Computed values

| Compound | Symmetry | Theory | Result |
|---|---|---|---|
| Lu11Y12TaO26(O2)11 | P1, triclinic | r²SCAN | mass density 7.29 g/cm^3; E_compound − E_competing phases 54 meV/atom; E_coh 6.56 eV per atom |
| ScPtAl5 | P4/mmm, tetragonal | r²SCAN | average volume per atom 17.2 A^3/atom |